First-principles data

## NiSi$_2$ deposition on Si-terminated NiSi$_2$(111) by thermal ALD with alternating exposures to first (η⁵-C5H5)Ni(η³-C3H5) and then SiH$_2$Cl$_2$, doses: 10 Pa for 2 s then 100 Pa for 10 s, with 5 s purges
a mean-field microkinetic model on r2SCAN+rVV10//rev-vdW-DF2 (worse than guessing on published processes) results
remark: this model missed its lab check; growth from the precursor alone may be false; the model has no sink for the precursor's carbon, so any that stays limits growth; some by-products' volatility is assumed; saturation is unsure, as dense layers rebuild the surface; no growth of NiSi2, with solid C favoured; that may be false, as this functional puts deposition too far uphill
net number of Ni atoms deposited per unit area per cycle at 200 °C: 0.00 atoms/nm²
net number of Si atoms deposited per unit area per cycle at 200 °C: 0.00 atoms/nm²

## thermal ALD of Ni2Si on Ni-terminated δ-Ni2Si(100) (axes b < a < c) from Ni(dmap)2, then SiHCl3, then H2, doses: 10 Pa for 2 s then 100 Pa for 10 s then 100 Pa for 10 s, with 5 s purges, dmap: 1-dimethylamino-2-propoxide
a mean-field microkinetic model on r2SCAN+rVV10//rev-vdW-DF2 (worse than guessing on published processes) results
remark: this model missed its lab check; growth from the precursor alone may be false; the model has no sink for the precursor's carbon, so any that stays limits growth; some by-products' volatility is assumed; self-limited growth
net number of Ni atoms deposited per unit area per cycle at 400 °C: 4.8 atoms/nm²
net number of Si atoms deposited per unit area per cycle at 400 °C: 3.4 atoms/nm²

## thermal ALD of NiSi on Ni/Si-terminated NiSi(111) from NiCp(NO), then SiH3Cl, doses: 10 Pa for 2 s then 100 Pa for 10 s, with 5 s purges
a mean-field microkinetic model on RPBE//rev-vdW-DF2 (worse than guessing on published processes) results
remark: this model missed its lab check; the model has no sink for the precursor's carbon, so any that stays limits growth; some by-products' volatility is assumed; saturation is unsure, as dense layers rebuild the surface; no growth of NiSi, with solid SiO2 favoured; that may be false, as this functional puts deposition too far uphill; not yet steady
net number of Ni atoms deposited per unit area per cycle at 400 °C: 0.00 atoms/nm²
net number of Si atoms deposited per unit area per cycle at 400 °C: 0.013 atoms/nm²